Simulation summary

Task: estimate the LAK on r2SCAN geometries result for an In atom (neighbours O at 2.04, 2.07, 2.10, 2.19 and 2.45 Å; nearest metal Zn at 2.87 Å; 6.17 Å from the defect) at an O vacancy holding one H (charge 0; as H on metal; the missing O was bonded to 2 In and 1 Zn; nearest metals In at 2.0 Å, Zn at 2.1 Å, In at 2.6 Å, Ga at 3.2 Å and Ga at 3.3 Å) in InGaZnO4 quenched into the amorphous state at 270 K ps⁻¹ (remark: a learned potential made the glass; it may ionize in a larger cell; this form is never the stable one in HSE06).
Answer: s-like net spin within the atom's PAW radius 0.006 electrons, p component of the local spin magnetization in the PAW sphere 0.002 electrons and net spin of d character in the atom's projector augmented-wave sphere 0.000 electrons